Formula, Symmetry, Theory, Remark, Excess enthalpy over a mechanical mixture of R-3m RbCd4P2Bi and R-3m CsCd4P2Bi [meV/atom]
monoclinic Bi2 Cd8 Cs1 P4 Rb1, C2/m, DFT (r2SCAN), doubtful: it includes the strain energy of another functional's geometry, 1.916